DFT results

Crystal, Space group, System, Functional, Remark, Voronoi spin population of the atom [electrons]
diamond cubic Si, Fd-3m, "As on Si's site next to Pt on Si's site, charge -1, spin 1, about C3v symmetry, nucleus: Si with 4 Si at 2.36 Å, 5.93 Å from the atom with the most spin, mean of 6 alike", DD-PBE0 on HSE06 geometries, the ground state is unsure; sensitive to the k-mesh, 0.035
4H-SiC, P63mc, "O on C's site next to a vacancy of C, 4H polytype, charge +1, spin 1/2, on the hexagonal site of C and the quasi-cubic site of C, about Cs symmetry, nucleus: C with 4 Si at 1.87 to 2.03 Å, 3.42 Å from the atom with the most spin, mean of 2 alike", r²SCAN on HSE06 geometries, -, 0.053